First-principles data

the gas-phase dissociation BHI⁻ → BH⁻ + I by ωB97M-V//ωB97X-D3(BJ) (remark: not checked against measurements) → dissociation energy at 0 K 3.76 eV
decomposition of surface-bound CHCHCHCHCHC to surface-bound CCHCHCHCHC and hydrogen adatom on Rh(111) by r2SCAN+rVV10//rev-vdW-DF2 (remark: the same calculation in rev-vdW-DF2 missed its lab check; the slab's lower magnetic state isn't used) → activation energy from the adsorbed reactant 0.35 eV